DFT results

Mn solute at the fcc Cu Σ7 (321)[-111] STGB, sitting substitutionally on Cu positions, solute excess counted as 1.05 solute atoms per nm² by GGA-PBEsol -> local magnetic moment on the Mn solute 3.78 μB
Mn substituting for Ni at the Σ9 (221)[1-10] symmetric tilt grain boundary in CsCl-type NiAl, 4.06 solute atoms per nm² by DFT-LDA (remark: a lower structure may exist) -> local magnetic moment on the Mn solute 2.31 μB